Q: What does r2SCAN meta-GGA give for B1 Ru1 Ta1 (Pmma) (r²SCAN geometry, b < c < a setting)?
A: The Fermi velocity averaged over the Fermi surface is 3.70 ×10⁵ m/s.

Task: estimate the r2SCAN meta-GGA result for Pb3 Pd5 (C2/c) (structure relaxed with r2SCAN, axes chosen so that a > b > c).
Answer: Fermi velocity averaged over the Fermi surface 4.26 ×10⁵ m/s

Q: What does HSE06 hybrid DFT give for La1 Rh3 (P63/mmc) (relaxed using the r2SCAN functional)?
A: The Fermi velocity averaged over the Fermi surface is 4.89 ×10⁵ m/s.

Q: What does HSE06 hybrid DFT give for Zr3Al (Pm-3m) (r2SCAN structure)?
A: The Fermi velocity averaged over the Fermi surface is 4.68 ×10⁵ m/s.

Q: What does HSE06 hybrid DFT give for Ca1 In2 Pt1 (Cmcm) (at the r2SCAN equilibrium geometry, lattice constants ordered a < c < b)?
A: The Fermi velocity averaged over the Fermi surface is 8.71 ×10⁵ m/s.

Q: What does r2SCAN with spin–orbit coupling give for sodium thallide (P63/mmc) (relaxed using the r2SCAN functional) (remark: its Fermi surface is small, so slight doping could change this greatly)?
A: The Fermi velocity averaged over the Fermi surface is 4.98 ×10⁵ m/s.

Q: What does r2SCAN with spin–orbit coupling give for Mg2Rh (I4/mmm) (r2SCAN structure)?
A: The Fermi velocity averaged over the Fermi surface is 8.23 ×10⁵ m/s.

Q: What does HSE06 hybrid DFT give for β-molybdenum digermanide (relaxed using the r2SCAN functional)?
A: The Fermi velocity averaged over the Fermi surface is 6.07 ×10⁵ m/s.